DFT results

With r²SCAN, we obtain for the recoil ejection of Cl from the surface of reconstructed NH2,NH-terminated amorphous Si3N4 after addition of HCl at 3.4 per nm² (kick along the outward normal to the Cl atom, which has no covalent bonds to the surface and lies 1.36 Å below the highest atom, 1.16 nm² cell at 0 K) (remark: a learned potential made the glass) a Cl-H distance at its nearest contact with the surface (before the kick) of 2.06 Å and a Bader charge of the kicked Cl (before the kick) of -0.79 e.